Computed values

compound	symmetry	system	theory	remark	result
Cd5Zn3Se8	P3m1, #156	neutral selenium vacancy (site 1 of 8), calculated in a cell of 48 atoms	HSEsol	-	calculated maximum gap around the Fermi energy 1.493 eV; calculated energy gap between occupied and unoccupied states 1.493 eV
Nb3W2Mo2	R-3m, #166	(10-11) facet, 11.5 Å slab	optPBE-vdW	-	work function φ 4.27 eV
ZnVO3	P-1, #2	(001) facet, 19.9 Å slab	vdW-DF-C09	-	maximum site-projected spin moment 0.980 μB
RhPd2In6	P-3m1, #164	-	GGA-PBEsol	without LO-TO splitting	highest phonon wavenumber at q = 0 (without LO–TO splitting) 181 cm-1
VPtS4	C2/m, #12	neutral sulfur antisite on the platinum site, 36-site supercell, all Δμ = 0 relative to the elemental phases	SevenNet-l3i5 (machine-learned potential)	doubtful: it includes the strain energy of another functional's geometry	E_form 2.22 eV
SiBi3S6	Cmc2_1, #36	gallium substitutional on silicon, site fraction 1/4	rVV10	doubtful: it includes the strain energy of another functional's geometry	substitution energy -0.60 eV
HfZr3N2	P-3m1, #164	-	r²SCAN	-	a-axis length 6.540 Å; c-axis length 5.238 Å
chalcopyrite magnesium silicon arsenide	-	palladium substitutional on magnesium, site fraction 1/16	SevenNet-l3i5 (machine-learned potential)	-	substitution energy 1.04 eV
Ti2Ga3	P4/m, #83	(100) facet, 21.7 Å slab	r²SCAN	-	average distance from each atom to its closest neighbor 2.648 Å; slab thickness between the outermost nuclei 20.97 Å; shortest interatomic distance 2.571 Å
LuTlS2	R-3m, #166	(11-20) facet, 7.7 Å slab	GGA-PBEsol	-	calculated band gap 1.66 eV
Ti2ZnN	-	(10-10) film, about 13 Å thick, with Hf for the outermost Ti	r²SCAN	-	work function φ 3.85 eV
Ru3PtNi3Ge4	P3m1	neutral Ru-on-Ge antisite (8-fold site), 33-atom cell	HISS	-	density of electronic states g(E) within roughly 0.4 eV on either side of the Fermi level 0.483 states/eV per atom
MoCo3Al2	P4/mmm, #123	(101) facet, 7.9 Å slab	LDA	-	work function φ 4.41 eV
lanthanum diselenide	C2/m, #12	antimony substitutional on selenium (next to 4 La and 1 Se), site fraction 1/16	r2SCAN+D3(BJ)-ATM	doubtful: it includes the strain energy of another functional's geometry	substitution energy 2.20 eV
Mn3N2	I4/mmm	Bi substituting for Mn (5-fold site), 1 in 24	vdW-DF2	-	density of electronic states g(E) within roughly 0.4 eV on either side of the Fermi level 0.735 states/eV per atom; spin polarisation near the Fermi level -10.55 %; net spin magnetization integrated over the cell 7.223 μB; maximum site-projected spin moment 2.730 μB
Mg3In2SnO8	Cm, #8	neutral oxygen vacancy (site 6 of 8), 28-site supercell, all Δμ = 0 relative to the elemental phases	TM	doubtful: it includes the strain energy of another functional's geometry	E_form 3.81 eV
Ru2AuAl3	-	(110) film, about 11 Å thick (on the ordered crystal's own axes), with Mg for the outermost Al	optPBE-vdW	-	density of electronic states g(E) within roughly 0.2 eV on either side of the Fermi level 0.739 states/eV per atom
Ba2AuP	R3m, #160	(11-20) facet, 6.8 Å slab	r²SCAN	-	conduction band minimum below the vacuum level 2.18 eV
RuCo2Al	-	(110) thin film, ≈8 Å thick, Al → Pt substitution at the outermost Al sites	HSE	-	calculated band gap 0.00 eV
K2ICl	P4/mmm, #123	-	PET-OMAD-S (machine-learned potential)	-	KCl–KI mixing energy (Fm-3m endmembers as reference) 46.82 meV/atom
TaW2MoP4	P3m1, #156	antimony substitutional on phosphorus (next to 3 Mo and 3 W), site fraction 1/16	LDA	-	density of electronic states g(E) within roughly 0.4 eV on either side of the Fermi level 0.433 states/eV per atom
Sn2PtSe4S2	C2/m, #12	-	HSE06+D3	-	orientationally averaged effective hole mass (harmonic average) 0.633 m0; Sn2PtS6–Sn2PtSe6 mixing energy (C2/m endmembers as reference) 24.66 meV/atom
vacancy-ordered double perovskite potassium hexachlorotitanate	-	(111) facet, 11.2 Å slab	HSE	-	average distance from each atom to its closest neighbor 2.561 Å; slab thickness between the outermost nuclei 8.478 Å; shortest interatomic distance 2.313 Å
Mo12PtSi3	Pmmm, #47	neutral molybdenum vacancy (site 5 of 5), 32-site supercell, all Δμ = 0 relative to the elemental phases	PET-OMAD-S (machine-learned potential)	-	E_form 2.74 eV